Calculations on a Zn atom (bonded to 5 O; 3.81 Å from the defect) at an O vacancy holding one H (charge -1; as H on metal; the missing O was bonded to 1 In and 3 Ga; nearest metals Ga at 2.0 Å, Ga at 2.2 Å, Ga at 2.5 Å, In at 2.5 Å and In at 2.9 Å) in amorphous InGaZnO4 with r2SCAN (remark: not checked against measurements; a learned potential made the glass; metals trap two of the electrons, and in HSE06 such forms are almost never as stable as charge +1; without the cell's charged background, about 0.2 eV higher per unit of positive charge; with the core hole its sign may differ) yield an initial-state Zn 1s binding-energy shift (relative to its element's mean in the defect-free film) of 0.25 eV and an initial-state Zn 1s binding-energy shift (relative to the same atom without the defect) of 0.23 eV.